Computed values

## monoclinic MgZn₄HgO₆ (C2)
LDA results
E_form: -1.50 eV per atom

## cubic Ta₃Te (Pm3̄n)
r²SCAN results
electron-phonon mass enhancement parameter λ: 0.778
electron mean free path at 300 K: 3.828 nm

## Mg3ZnCd (Imm2), at 1.5 GPa
rMS-RPBEl results
N(E) within ~0.2 eV of EF: 0.303 states/eV per atom

## Al2B2P3As (P3m1)
HSE06 results
calculated bandgap: 0.68 eV